Relaxed structures from a DFT study of Si substituting for Ir at the coincidence interface of IrAl(110) with O-terminated α-quartz SiO2(0001)

They can include metastable forms and reference structures, such as a clean host or a free molecule. Learned potentials proposed many of the starting structures, and made any amorphous part.

A slab (Al63Ir62O72Si31), relaxed in r2SCAN with the first 38 atoms held:
228
Lattice="0 8.4671 0 -14.9678 0 0 0 0 37.18" pbc="T T F"
Si -12.215 1.579 15.008
Si -9.733 5.807 15.061
Si -14.733 5.739 15.227
Si -7.29 1.727 15.259
Si -2.18 1.705 15.303
Si -4.706 5.992 15.285
O -13.592 0.952 15.493
O -0.994 4.904 15.822
O -10.976 5.304 15.922
O -5.91 1.82 16.134
O -8.476 5.984 16.102
O -3.346 6.146 16.165
O -8.473 1.477 16.342
O -11.264 1.665 16.34
O -3.3 1.253 16.43
O -0.937 1.65 16.403
O -5.817 5.534 16.43
O -13.713 5.913 16.502
Al -14.182 0.908 17.114
Al -2.096 5.154 17.146
Al -4.886 0.878 17.309
Al -7.585 5.045 17.321
Al -10.785 0.637 17.728
Al -10.874 5.057 17.655
Al -1.925 0.715 17.847
Al -7.863 0.76 17.882
Al -13.788 4.834 17.921
Ir -12.205 2.905 18.034
Al -4.857 4.988 17.969
Ir -9.213 7.127 18.039
Ir -6.293 2.949 18.109
Ir -0.476 2.998 18.096
Ir -9.199 3.079 18.081
Ir -3.297 3.081 18.127
Ir -3.395 7.19 18.108
Ir -12.468 7.272 18.088
Ir -6.241 7.305 18.103
Ir -0.278 7.27 18.103
O -8.783 2.974 6.512
O -11.353 7.251 6.541
O -6.069 7.252 6.508
O -13.94 2.915 6.644
O -3.561 3.073 6.628
O -1.347 7.321 6.62
O -4.603 2.249 7.548
O -7.074 6.503 7.527
O -12.173 6.409 7.649
O -2.26 6.451 7.625
O -9.659 2.238 7.652
O -14.808 2.132 7.755
Si -8.688 3.485 8.043
Si -11.264 7.683 8.097
Si -6.128 7.717 8.054
Si -13.859 3.381 8.191
Si -3.713 3.447 8.193
Si -1.348 7.669 8.199
O -6.767 0.636 8.504
O -9.306 4.87 8.517
O -11.973 0.527 8.655
O -14.519 4.739 8.697
O -4.417 4.788 8.688
O -2.05 0.507 8.783
O -7.415 3.15 8.979
O -9.953 7.381 8.991
O -12.581 3.053 9.117
O -4.961 7.346 9.105
O -0.11 7.288 9.158
O -2.582 3.05 9.275
Si -6.921 1.76 9.643
Si -9.426 6.001 9.656
Si -12.03 1.679 9.777
Si -14.523 5.912 9.803
Si -4.469 5.964 9.784
Si -2.073 1.651 9.913
O -10.562 1.951 10.393
O -5.515 2.028 10.405
O -13.038 6.185 10.369
O -3.012 6.206 10.443
O -7.994 6.26 10.369
O -0.611 1.881 10.552
O -8.012 1.25 10.717
O -10.498 5.495 10.755
O -13.053 1.207 10.945
O -0.546 5.467 11.014
O -5.508 5.553 10.955
O -3.107 1.199 11.082
Si -9.444 1.413 11.432
Si -11.936 5.699 11.454
Si -7.003 5.726 11.534
Si -4.59 1.52 11.633
Si -2.014 5.74 11.629
Si -14.475 1.467 11.663
O -9.861 8.438 12.018
O -12.392 4.292 12.09
O -7.5 4.296 12.091
O -5.235 0.206 12.31
O -2.579 4.405 12.344
O -14.94 0.13 12.438
O -9.313 2.476 12.64
O -11.837 6.823 12.607
O -14.357 2.675 12.727
O -1.956 6.906 12.742
O -4.504 2.665 12.773
O -6.984 6.781 12.766
Si -10.816 7.914 13.217
Si -8.435 3.672 13.255
Si -13.299 3.753 13.312
Si -6.14 7.971 13.447
Si -3.546 3.759 13.459
Si -0.986 7.943 13.508
O -11.605 0.706 13.805
O -9.402 4.803 13.839
O -14.094 4.984 13.963
O -7.147 0.54 14.162
O -1.943 0.605 14.17
O -4.499 4.859 14.161
O -12.371 3.077 14.431
O -9.95 7.266 14.4
O -7.509 3.116 14.464
O -2.626 3.065 14.602
O -5.147 7.372 14.591
O -0.203 7.2 14.695
Ir -9.327 0.695 20.049
Al -13.786 2.794 19.977
Al -10.787 2.822 20.024
Al -10.815 7.044 19.959
Al -1.823 7.046 20.028
Ir -12.289 0.703 20.079
Ir -6.335 0.718 20.11
Ir -3.34 0.71 20.079
Ir -0.349 0.743 20.091
Al -7.814 2.833 20.064
Al -4.824 2.809 20.081
Al -1.85 2.844 20.112
Ir -12.311 4.931 20.055
Ir -9.329 4.947 20.083
Ir -6.336 4.945 20.096
Ir -0.326 4.937 20.08
Ir -3.324 4.965 20.134
Al -7.813 7.038 20.055
Al -13.821 7.069 20.098
Al -4.832 7.071 20.108
Al -13.79 0.719 22.128
Al -10.826 0.707 22.128
Al -7.832 0.707 22.141
Al -1.844 0.713 22.126
Al -13.817 4.937 22.13
Al -10.803 4.942 22.133
Al -4.831 0.711 22.155
Ir -12.309 2.831 22.179
Ir -9.32 2.808 22.187
Ir -6.333 2.826 22.211
Ir -3.339 2.829 22.204
Ir -0.329 2.82 22.201
Al -7.838 4.946 22.154
Al -4.836 4.947 22.158
Al -1.821 4.949 22.165
Ir -12.304 7.039 22.179
Ir -9.33 7.064 22.182
Ir -6.335 7.051 22.204
Ir -3.328 7.056 22.205
Ir -0.341 7.067 22.187
Ir -12.305 0.698 24.276
Ir -9.327 0.704 24.287
Ir -6.338 0.694 24.274
Ir -3.331 0.691 24.256
Ir -0.33 0.693 24.26
Al -13.809 2.828 24.29
Al -10.818 2.821 24.285
Al -7.819 2.826 24.308
Al -4.826 2.823 24.304
Al -1.837 2.822 24.289
Ir -12.311 4.937 24.284
Ir -9.319 4.933 24.284
Ir -6.326 4.943 24.301
Ir -3.33 4.932 24.29
Ir -0.338 4.949 24.291
Al -4.825 7.048 24.304
Al -13.8 7.052 24.273
Al -10.812 7.056 24.283
Al -7.833 7.053 24.291
Al -1.846 7.051 24.296
Al -13.816 0.732 26.363
Al -10.82 0.706 26.443
Al -7.821 0.713 26.414
Al -4.863 0.694 26.365
Al -1.795 0.693 26.359
Ir -3.324 2.749 26.361
Ir -12.307 2.814 26.393
Ir -9.33 2.822 26.39
Ir -6.328 2.825 26.374
Ir -0.334 2.826 26.367
Al -13.806 4.917 26.417
Al -10.815 4.943 26.396
Al -7.819 4.937 26.445
Al -4.785 4.923 26.442
Al -1.876 4.921 26.449
Ir -0.309 7.05 26.381
Ir -12.326 7.061 26.394
Ir -9.329 7.062 26.38
Ir -6.344 7.052 26.387
Ir -3.326 7.066 26.369
Ir -3.317 0.665 28.361
Si -13.857 7.16 28.438
Ir -12.362 0.663 28.499
Ir -9.346 0.731 28.512
Ir -6.26 0.736 28.471
Ir -0.362 0.687 28.459
Ir -12.328 4.99 28.491
Ir -9.313 4.956 28.501
Ir -6.317 4.986 28.505
Ir -0.305 5.054 28.501
Ir -3.326 5.18 28.537
Al -13.875 2.799 28.567
Al -7.768 2.782 28.555
Al -10.832 2.91 28.568
Al -10.787 7.011 28.579
Al -4.889 7.104 28.633
Al -7.802 7.162 28.575
Al -1.803 7.109 28.651
Ir -4.662 2.937 28.789
Ir -1.942 2.946 28.762
Al -10.852 0.729 30.375
Al -4.743 1.15 30.431
Al -1.882 1.168 30.418
Al -7.831 4.981 30.39
Al -13.769 5.108 30.418
Al -3.291 3.593 30.682

A slab (Al63Ir62O72Si31), relaxed in r2SCAN with the first 38 atoms held:
228
Lattice="0 8.4671 0 -14.9678 0 0 0 0 37.18" pbc="T T F"
Si -12.215 1.579 15.008
Si -9.733 5.807 15.061
Si -14.733 5.739 15.227
Si -7.29 1.727 15.259
Si -2.18 1.705 15.303
Si -4.706 5.992 15.285
O -13.592 0.952 15.493
O -0.994 4.904 15.822
O -10.976 5.304 15.922
O -5.91 1.82 16.134
O -8.476 5.984 16.102
O -3.346 6.146 16.165
O -8.473 1.477 16.342
O -11.264 1.665 16.34
O -3.3 1.253 16.43
O -0.937 1.65 16.403
O -5.817 5.534 16.43
O -13.713 5.913 16.502
Al -14.182 0.908 17.114
Al -2.096 5.154 17.146
Al -4.886 0.878 17.309
Al -7.585 5.045 17.321
Al -10.785 0.637 17.728
Al -10.874 5.057 17.655
Al -1.925 0.715 17.847
Al -7.863 0.76 17.882
Al -13.788 4.834 17.921
Ir -12.205 2.905 18.034
Al -4.857 4.988 17.969
Ir -9.213 7.127 18.039
Ir -6.293 2.949 18.109
Ir -0.476 2.998 18.096
Ir -9.199 3.079 18.081
Ir -3.297 3.081 18.127
Ir -3.395 7.19 18.108
Ir -12.468 7.272 18.088
Ir -6.241 7.305 18.103
Ir -0.278 7.27 18.103
O -8.784 2.971 6.509
O -6.066 7.249 6.504
O -11.348 7.253 6.536
O -13.936 2.913 6.64
O -3.559 3.069 6.626
O -1.342 7.318 6.616
O -4.599 2.244 7.547
O -7.07 6.499 7.523
O -9.659 2.235 7.65
O -12.169 6.409 7.642
O -2.254 6.447 7.622
O -14.805 2.13 7.751
Si -8.687 3.482 8.04
Si -11.261 7.682 8.093
Si -6.125 7.713 8.05
Si -13.856 3.379 8.187
Si -3.71 3.443 8.191
Si -1.343 7.667 8.195
O -6.766 0.631 8.501
O -9.304 4.866 8.516
O -11.971 0.524 8.653
O -14.516 4.738 8.693
O -4.415 4.784 8.686
O -2.046 0.504 8.78
O -7.413 3.146 8.975
O -9.95 7.378 8.987
O -12.579 3.051 9.114
O -4.958 7.343 9.101
O -0.104 7.286 9.153
O -2.577 3.047 9.271
Si -6.919 1.756 9.639
Si -9.422 5.999 9.654
Si -12.027 1.678 9.775
Si -14.518 5.91 9.798
Si -4.465 5.961 9.781
Si -2.069 1.648 9.909
O -10.559 1.95 10.389
O -5.513 2.024 10.4
O -13.032 6.181 10.364
O -3.008 6.201 10.439
O -7.989 6.258 10.364
O -0.607 1.876 10.549
O -8.009 1.248 10.714
O -10.493 5.496 10.755
O -13.048 1.206 10.944
O -0.541 5.467 11.011
O -5.504 5.552 10.953
O -3.104 1.198 11.079
Si -9.441 1.414 11.43
Si -11.932 5.7 11.452
Si -6.999 5.728 11.532
Si -4.586 1.521 11.63
Si -2.009 5.741 11.626
Si -14.471 1.468 11.661
O -9.858 8.44 12.018
O -12.386 4.295 12.092
O -7.496 4.299 12.092
O -5.229 0.211 12.315
O -2.57 4.41 12.35
O -14.932 0.134 12.444
O -9.31 2.478 12.635
O -11.837 6.826 12.602
O -14.355 2.68 12.721
O -1.952 6.913 12.733
O -4.501 2.673 12.763
O -6.982 6.785 12.76
Si -10.815 7.915 13.215
Si -8.433 3.674 13.254
Si -13.297 3.755 13.311
Si -6.139 7.973 13.446
Si -3.543 3.762 13.458
Si -0.983 7.945 13.507
O -11.603 0.707 13.805
O -9.401 4.803 13.84
O -14.093 4.986 13.962
O -7.147 0.539 14.162
O -1.943 0.605 14.17
O -4.498 4.86 14.161
O -12.372 3.077 14.431
O -9.95 7.266 14.399
O -7.509 3.116 14.463
O -2.628 3.064 14.602
O -5.148 7.372 14.591
O -0.206 7.199 14.695
Ir -9.324 0.692 20.05
Al -13.791 2.792 19.974
Al -10.786 2.819 20.019
Ir -12.31 4.931 20.048
Al -10.815 7.044 19.959
Al -1.824 7.047 20.03
Ir -12.29 0.701 20.074
Ir -6.332 0.716 20.112
Ir -3.338 0.71 20.088
Ir -0.354 0.742 20.09
Al -7.811 2.832 20.063
Al -4.823 2.807 20.084
Al -1.852 2.842 20.113
Ir -9.327 4.947 20.08
Ir -6.334 4.945 20.095
Ir -0.331 4.938 20.077
Ir -3.326 4.964 20.14
Al -7.811 7.038 20.058
Al -13.825 7.069 20.098
Al -4.83 7.071 20.113
Al -13.797 0.716 22.125
Al -10.829 0.704 22.125
Al -7.825 0.703 22.145
Al -1.842 0.712 22.139
Al -13.817 4.937 22.116
Al -10.802 4.942 22.125
Al -4.83 0.709 22.166
Ir -12.307 2.828 22.159
Ir -9.318 2.805 22.181
Ir -6.332 2.825 22.207
Ir -3.339 2.825 22.219
Ir -0.334 2.818 22.193
Al -7.837 4.946 22.152
Al -4.839 4.946 22.161
Al -1.823 4.947 22.167
Ir -12.304 7.04 22.171
Ir -6.331 7.049 22.207
Ir -9.331 7.062 22.184
Ir -3.327 7.057 22.225
Ir -0.346 7.066 22.187
Ir -12.307 0.701 24.26
Ir -9.33 0.699 24.28
Ir -6.328 0.688 24.279
Ir -3.333 0.699 24.301
Ir -0.334 0.706 24.263
Al -13.792 2.816 24.263
Al -10.818 2.817 24.277
Al -7.819 2.818 24.298
Al -4.837 2.82 24.305
Al -1.852 2.815 24.313
Ir -12.31 4.928 24.252
Ir -9.32 4.931 24.278
Ir -6.329 4.937 24.297
Ir -3.336 4.93 24.308
Ir -0.334 4.925 24.269
Al -4.828 7.047 24.322
Al -13.808 7.053 24.264
Al -10.832 7.053 24.296
Al -7.832 7.051 24.297
Al -1.819 7.054 24.317
Ir -0.34 2.812 26.348
Al -13.808 0.708 26.393
Al -10.826 0.701 26.436
Al -7.83 0.699 26.387
Al -4.845 0.69 26.413
Al -1.789 0.674 26.397
Ir -12.304 2.805 26.356
Ir -9.317 2.82 26.378
Ir -6.323 2.814 26.367
Al -13.79 4.935 26.369
Al -10.827 4.943 26.378
Al -7.823 4.935 26.438
Al -1.845 4.966 26.389
Ir -6.343 7.041 26.386
Ir -12.346 7.069 26.37
Ir -9.339 7.053 26.381
Ir -3.313 7.062 26.412
Ir -0.297 7.063 26.373
Ir -3.35 2.787 26.459
Al -4.814 4.927 26.454
Ir -6.306 0.624 28.433
Si -1.759 2.931 28.364
Ir -12.338 4.896 28.403
Ir -0.29 4.853 28.376
Ir -9.329 0.722 28.492
Ir -3.278 0.728 28.464
Ir -12.329 0.782 28.496
Ir -0.345 0.849 28.501
Ir -9.327 4.953 28.487
Ir -3.277 4.959 28.503
Ir -6.351 5.07 28.506
Al -7.751 2.766 28.562
Al -10.811 2.896 28.56
Al -10.939 7.004 28.557
Al -4.775 7.046 28.607
Al -1.668 7.043 28.634
Al -7.87 7.133 28.571
Al -13.765 2.826 28.66
Ir -5.06 2.904 28.919
Ir -13.853 7.131 28.871
Al -10.825 0.717 30.371
Al -4.847 1.036 30.383
Al -1.753 1.3 30.431
Al -7.869 4.976 30.389
Al -13.808 5.321 30.366
Al -3.315 3.414 30.515

A slab (Al63Ir62O72Si31), relaxed in r2SCAN with the first 38 atoms held:
228
Lattice="0 8.4671 0 -14.9678 0 0 0 0 37.18" pbc="T T F"
Si -12.215 1.579 15.008
Si -9.733 5.807 15.061
Si -14.733 5.739 15.227
Si -7.29 1.727 15.259
Si -2.18 1.705 15.303
Si -4.706 5.992 15.285
O -13.592 0.952 15.493
O -0.994 4.904 15.822
O -10.976 5.304 15.922
O -5.91 1.82 16.134
O -8.476 5.984 16.102
O -3.346 6.146 16.165
O -8.473 1.477 16.342
O -11.264 1.665 16.34
O -3.3 1.253 16.43
O -0.937 1.65 16.403
O -5.817 5.534 16.43
O -13.713 5.913 16.502
Al -14.182 0.908 17.114
Al -2.096 5.154 17.146
Al -4.886 0.878 17.309
Al -7.585 5.045 17.321
Al -10.785 0.637 17.728
Al -10.874 5.057 17.655
Al -1.925 0.715 17.847
Al -7.863 0.76 17.882
Al -13.788 4.834 17.921
Ir -12.205 2.905 18.034
Al -4.857 4.988 17.969
Ir -9.213 7.127 18.039
Ir -6.293 2.949 18.109
Ir -0.476 2.998 18.096
Ir -9.199 3.079 18.081
Ir -3.297 3.081 18.127
Ir -3.395 7.19 18.108
Ir -12.468 7.272 18.088
Ir -6.241 7.305 18.103
Ir -0.278 7.27 18.103
O -8.785 2.972 6.51
O -11.351 7.252 6.537
O -6.066 7.252 6.504
O -13.938 2.915 6.64
O -3.562 3.073 6.626
O -1.346 7.319 6.617
O -4.601 2.248 7.546
O -7.071 6.503 7.523
O -12.172 6.41 7.644
O -2.26 6.449 7.623
O -9.661 2.238 7.65
O -14.808 2.133 7.751
Si -8.688 3.484 8.04
Si -11.263 7.683 8.093
Si -6.126 7.716 8.05
Si -13.858 3.381 8.188
Si -3.712 3.447 8.191
Si -1.347 7.668 8.196
O -6.765 0.635 8.501
O -9.305 4.87 8.514
O -11.972 0.527 8.651
O -14.518 4.74 8.693
O -4.417 4.786 8.687
O -2.049 0.506 8.78
O -7.415 3.149 8.976
O -9.952 7.38 8.988
O -12.582 3.053 9.115
O -4.958 7.346 9.102
O -0.109 7.287 9.156
O -2.579 3.05 9.271
Si -6.921 1.759 9.64
Si -9.425 6.001 9.653
Si -12.03 1.679 9.775
Si -14.522 5.911 9.8
Si -4.468 5.963 9.782
Si -2.071 1.65 9.91
O -10.562 1.951 10.391
O -5.516 2.027 10.403
O -13.037 6.183 10.367
O -3.011 6.204 10.441
O -7.993 6.259 10.366
O -0.61 1.88 10.549
O -8.012 1.249 10.712
O -10.497 5.495 10.752
O -13.052 1.205 10.942
O -0.545 5.466 11.012
O -5.507 5.555 10.953
O -3.106 1.201 11.079
Si -9.443 1.414 11.43
Si -11.935 5.7 11.452
Si -7.002 5.728 11.533
Si -4.589 1.521 11.631
Si -2.012 5.74 11.627
Si -14.474 1.468 11.661
O -9.859 8.44 12.018
O -12.389 4.294 12.091
O -7.497 4.298 12.092
O -5.232 0.209 12.311
O -2.576 4.407 12.346
O -14.938 0.132 12.439
O -9.311 2.478 12.636
O -11.837 6.825 12.603
O -14.355 2.677 12.723
O -1.954 6.908 12.738
O -4.503 2.668 12.768
O -6.984 6.785 12.762
Si -10.816 7.915 13.216
Si -8.434 3.673 13.254
Si -13.298 3.754 13.311
Si -6.139 7.972 13.446
Si -3.545 3.76 13.458
Si -0.985 7.944 13.507
O -11.604 0.706 13.804
O -9.402 4.803 13.839
O -14.094 4.984 13.962
O -7.146 0.54 14.162
O -1.943 0.604 14.17
O -4.498 4.859 14.162
O -12.372 3.077 14.43
O -9.95 7.266 14.399
O -7.509 3.116 14.463
O -2.626 3.065 14.601
O -5.147 7.372 14.589
O -0.204 7.199 14.694
Ir -9.324 0.693 20.048
Al -13.79 2.791 19.973
Al -10.788 2.819 20.018
Ir -12.311 4.93 20.047
Al -10.815 7.044 19.959
Al -1.824 7.046 20.03
Ir -12.291 0.7 20.073
Ir -6.331 0.716 20.115
Ir -3.338 0.709 20.09
Ir -0.353 0.741 20.091
Al -7.809 2.832 20.063
Al -4.822 2.807 20.084
Al -1.852 2.841 20.114
Ir -9.327 4.947 20.078
Ir -6.331 4.946 20.098
Ir -0.331 4.936 20.076
Ir -3.326 4.963 20.142
Al -7.811 7.037 20.058
Al -13.825 7.068 20.098
Al -4.829 7.071 20.114
Al -13.798 0.713 22.127
Al -10.829 0.702 22.122
Al -7.827 0.703 22.143
Al -1.84 0.712 22.14
Al -13.819 4.937 22.119
Al -10.805 4.942 22.121
Al -7.839 4.944 22.147
Al -4.828 0.709 22.17
Ir -12.311 2.826 22.16
Ir -9.321 2.805 22.175
Ir -6.326 2.824 22.212
Ir -3.339 2.824 22.222
Ir -0.33 2.818 22.192
Al -4.834 4.945 22.165
Al -1.819 4.946 22.167
Ir -12.304 7.039 22.167
Ir -6.333 7.048 22.215
Ir -9.329 7.061 22.183
Ir -3.325 7.056 22.228
Ir -0.348 7.065 22.186
Ir -12.31 4.929 24.246
Ir -12.305 0.694 24.252
Ir -9.327 0.698 24.281
Ir -6.333 0.702 24.289
Ir -3.329 0.699 24.304
Ir -0.336 0.694 24.264
Al -13.804 2.816 24.279
Al -10.825 2.814 24.268
Al -7.835 2.816 24.276
Al -4.811 2.818 24.328
Al -1.822 2.816 24.297
Ir -9.321 4.929 24.273
Ir -6.333 4.925 24.303
Ir -3.324 4.928 24.311
Ir -0.336 4.934 24.273
Al -13.81 7.05 24.267
Al -4.827 7.05 24.307
Al -10.827 7.051 24.29
Al -7.838 7.052 24.299
Al -1.82 7.051 24.332
Ir -12.292 2.801 26.342
Al -13.803 0.705 26.368
Al -10.825 0.697 26.43
Al -7.835 0.694 26.411
Al -4.86 0.675 26.399
Al -1.802 0.688 26.413
Ir -9.312 2.817 26.367
Ir -6.332 2.82 26.39
Ir -0.336 2.811 26.355
Al -13.792 4.923 26.372
Al -10.831 4.94 26.369
Al -7.844 4.945 26.433
Al -1.845 4.931 26.447
Al -4.816 4.959 26.399
Ir -6.338 7.049 26.392
Ir -0.301 7.041 26.381
Ir -12.335 7.062 26.361
Ir -9.335 7.052 26.389
Ir -3.341 7.062 26.411
Ir -3.32 2.787 26.464
Ir -0.321 0.679 28.428
Si -4.894 2.915 28.385
Ir -12.319 4.839 28.405
Ir -0.262 4.975 28.406
Ir -9.343 0.695 28.506
Ir -6.298 0.745 28.508
Ir -3.378 0.722 28.461
Ir -12.316 0.824 28.482
Ir -6.356 4.925 28.485
Ir -9.338 4.954 28.488
Ir -3.406 4.965 28.495
Al -13.866 2.809 28.617
Al -7.865 2.761 28.581
Al -10.804 2.881 28.573
Al -10.974 6.99 28.571
Al -4.843 7.049 28.649
Al -1.779 7.027 28.587
Al -7.827 7.132 28.562
Ir -1.644 2.904 28.842
Ir -13.736 7.113 28.836
Al -10.85 0.71 30.381
Al -1.797 1.064 30.371
Al -4.893 1.271 30.437
Al -7.864 4.937 30.366
Al -13.713 5.339 30.387
Al -3.343 3.392 30.503

A slab (Al63Ir62O72Si31), relaxed in r2SCAN with the first 38 atoms held:
228
Lattice="0 8.4671 0 -14.9678 0 0 0 0 37.18" pbc="T T F"
Si -12.215 1.579 15.008
Si -9.733 5.807 15.061
Si -14.733 5.739 15.227
Si -7.29 1.727 15.259
Si -2.18 1.705 15.303
Si -4.706 5.992 15.285
O -13.592 0.952 15.493
O -0.994 4.904 15.822
O -10.976 5.304 15.922
O -5.91 1.82 16.134
O -8.476 5.984 16.102
O -3.346 6.146 16.165
O -8.473 1.477 16.342
O -11.264 1.665 16.34
O -3.3 1.253 16.43
O -0.937 1.65 16.403
O -5.817 5.534 16.43
O -13.713 5.913 16.502
Al -14.182 0.908 17.114
Al -2.096 5.154 17.146
Al -4.886 0.878 17.309
Al -7.585 5.045 17.321
Al -10.785 0.637 17.728
Al -10.874 5.057 17.655
Al -1.925 0.715 17.847
Al -7.863 0.76 17.882
Al -13.788 4.834 17.921
Ir -12.205 2.905 18.034
Al -4.857 4.988 17.969
Ir -9.213 7.127 18.039
Ir -6.293 2.949 18.109
Ir -0.476 2.998 18.096
Ir -9.199 3.079 18.081
Ir -3.297 3.081 18.127
Ir -3.395 7.19 18.108
Ir -12.468 7.272 18.088
Ir -6.241 7.305 18.103
Ir -0.278 7.27 18.103
O -8.79 2.973 6.511
O -11.35 7.257 6.536
O -6.072 7.251 6.506
O -13.94 2.915 6.64
O -3.567 3.067 6.628
O -1.347 7.318 6.618
O -7.076 6.501 7.525
O -4.606 2.245 7.552
O -12.173 6.414 7.641
O -2.261 6.45 7.625
O -9.665 2.237 7.652
O -14.81 2.134 7.752
Si -8.692 3.483 8.043
Si -11.263 7.685 8.093
Si -6.131 7.715 8.053
Si -13.86 3.383 8.187
Si -3.715 3.445 8.193
Si -1.348 7.67 8.196
O -6.773 0.632 8.504
O -9.31 4.868 8.518
O -11.972 0.528 8.653
O -14.518 4.743 8.691
O -4.419 4.787 8.685
O -2.05 0.509 8.778
O -7.419 3.147 8.977
O -9.953 7.38 8.988
O -12.583 3.054 9.114
O -4.964 7.344 9.104
O -0.11 7.289 9.156
O -2.582 3.051 9.273
Si -6.924 1.757 9.642
Si -9.427 6.001 9.655
Si -12.031 1.682 9.775
Si -14.523 5.913 9.799
Si -4.47 5.962 9.782
Si -2.073 1.651 9.909
O -10.563 1.955 10.391
O -5.518 2.026 10.402
O -13.038 6.184 10.366
O -3.014 6.204 10.441
O -7.994 6.26 10.366
O -0.611 1.88 10.549
O -8.014 1.25 10.717
O -10.498 5.498 10.757
O -13.053 1.207 10.943
O -0.547 5.466 11.01
O -5.509 5.551 10.954
O -3.108 1.199 11.078
Si -9.447 1.414 11.431
Si -11.938 5.7 11.453
Si -7.004 5.726 11.533
Si -4.591 1.52 11.63
Si -2.014 5.74 11.626
Si -14.476 1.468 11.66
O -9.866 8.438 12.014
O -12.394 4.293 12.088
O -7.502 4.296 12.089
O -5.234 0.207 12.31
O -2.577 4.406 12.345
O -14.939 0.131 12.437
O -9.314 2.475 12.641
O -11.841 6.823 12.607
O -14.358 2.676 12.724
O -1.955 6.908 12.738
O -4.504 2.667 12.768
O -6.985 6.782 12.764
Si -10.818 7.913 13.215
Si -8.436 3.672 13.255
Si -13.3 3.753 13.31
Si -6.14 7.971 13.446
Si -3.546 3.759 13.458
Si -0.985 7.943 13.506
O -11.604 0.706 13.805
O -9.402 4.803 13.84
O -14.094 4.984 13.962
O -7.147 0.54 14.161
O -1.943 0.605 14.169
O -4.499 4.86 14.16
O -12.373 3.077 14.429
O -9.951 7.265 14.398
O -7.509 3.116 14.463
O -2.628 3.064 14.602
O -5.148 7.372 14.59
O -0.205 7.199 14.694
Al -13.787 2.794 19.976
Al -10.787 2.822 20.024
Al -10.815 7.046 19.962
Al -1.822 7.048 20.029
Ir -12.288 0.702 20.079
Ir -9.326 0.694 20.053
Ir -6.335 0.719 20.109
Ir -3.339 0.711 20.079
Ir -0.349 0.744 20.091
Al -7.813 2.834 20.062
Al -4.825 2.81 20.081
Al -1.849 2.845 20.111
Ir -12.309 4.932 20.053
Ir -9.33 4.949 20.083
Ir -6.337 4.948 20.091
Ir -0.325 4.938 20.079
Ir -3.323 4.967 20.129
Al -7.815 7.04 20.058
Al -13.821 7.07 20.1
Al -4.832 7.073 20.11
Al -13.794 0.719 22.13
Al -10.826 0.707 22.134
Al -7.825 0.707 22.143
Al -1.845 0.715 22.128
Al -13.814 4.94 22.125
Al -10.802 4.945 22.134
Al -4.839 4.95 22.149
Al -4.832 0.713 22.159
Ir -12.309 2.831 22.17
Ir -9.316 2.808 22.187
Ir -6.336 2.829 22.205
Ir -3.339 2.831 22.198
Ir -0.331 2.822 22.198
Al -7.839 4.95 22.152
Al -1.82 4.952 22.16
Ir -12.302 7.043 22.18
Ir -9.331 7.064 22.191
Ir -6.335 7.053 22.203
Ir -3.325 7.058 22.205
Ir -0.341 7.068 22.19
Ir -12.308 0.708 24.266
Ir -9.316 0.703 24.288
Ir -6.335 0.694 24.279
Ir -3.33 0.703 24.258
Ir -0.337 0.704 24.264
Al -13.81 2.823 24.289
Al -10.809 2.822 24.279
Al -7.808 2.821 24.315
Al -4.837 2.821 24.289
Al -1.848 2.819 24.298
Ir -12.314 4.932 24.266
Ir -9.315 4.933 24.289
Ir -6.33 4.943 24.29
Ir -3.333 4.934 24.274
Ir -0.336 4.935 24.285
Al -13.8 7.057 24.278
Al -10.83 7.057 24.309
Al -7.83 7.057 24.302
Al -4.827 7.057 24.299
Al -1.823 7.058 24.308
Ir -12.294 2.812 26.349
Ir -3.311 7.087 26.349
Al -13.851 0.718 26.374
Al -10.782 0.706 26.399
Al -4.849 0.693 26.39
Al -1.811 0.707 26.39
Ir -9.307 2.823 26.396
Ir -6.305 2.822 26.384
Ir -3.37 2.784 26.371
Ir -0.367 2.813 26.381
Al -13.805 4.942 26.395
Al -10.819 4.947 26.38
Al -4.802 4.947 26.41
Al -1.883 4.942 26.395
Ir -12.338 7.087 26.397
Ir -9.323 7.053 26.396
Ir -6.336 7.05 26.385
Ir -0.31 7.073 26.395
Al -7.816 0.71 26.459
Al -7.803 4.935 26.453
Ir -3.291 0.637 28.42
Ir -12.361 0.778 28.402
Ir -12.313 4.875 28.417
Ir -0.356 4.876 28.41
Ir -3.345 5.084 28.425
Ir -9.415 0.703 28.549
Ir -6.229 0.672 28.483
Al -13.811 2.851 28.529
Ir -9.313 4.95 28.495
Ir -6.303 5.002 28.501
Ir -0.334 0.816 28.597
Al -7.714 2.743 28.566
Al -10.794 2.883 28.564
Al -2.004 2.919 28.592
Al -10.89 6.995 28.566
Al -1.722 7.021 28.567
Al -4.825 7.057 28.636
Al -7.813 7.155 28.581
Ir -4.711 2.929 28.849
Ir -13.808 7.047 28.95
Al -13.826 5.128 30.342
Si -13.633 0.342 30.443
Al -7.811 4.938 30.351
Al -10.974 0.743 30.471
Al -1.954 0.745 30.532
Al -4.705 1.176 30.457
